Calculated properties

Crystal; Symmetry; Case; Theory; Result
P2WO8; -; N substituting for P in a sheet, 1 in 6; HSE06 hybrid DFT; "calculated widest gap in the density of states around E_F 2.931 eV; calculated energy of the lowest unoccupied state relative to the highest occupied state 2.931 eV"
HfZr3Se6Te2; P3m1; P substituting for Se (site 2 of 6), 1 in 18; r²SCAN+D3(BJ); D(E) averaged from about 0.4 eV below to about 0.4 eV above E_F 0.140 states/eV per atom
As4La2ScZr; P2/m; La_Sc^{×}, 32 atoms/cell; r2SCAN meta-GGA; "mean radial shift ⟨Δr⟩ of the defect's first neighbours (negative if inward) 0.140 Å; maximum atomic displacement in the host lattice 0.151 Å"
ZrCuGe; Pnma; (001) surface, 7.3 Å film; HISS; calculated energy band gap 0.00 eV